hexagonal tantalum digermanide (No. 180), under 10 GPa / PBEsol / DOS near EF (about ±0.2 eV): 0.364 states/eV per atom
cubic lanthanum rhodium telluride LaRhTe (No. 216) / PBEsol (remark: doubtful) / mean electronic dielectric constant ε∞: 17.09 / n∞ (orientational average): 4.133
tetragonal In₂AlP₂As (No. 119) / GFN1-xTB (tight binding) / cell volume per atom: 25 A^3/atom
InAlPAs (R3m), +1% biaxial strain in the (0001) plane / r2SCAN / strain perpendicular to the (0001) plane: -0.522 %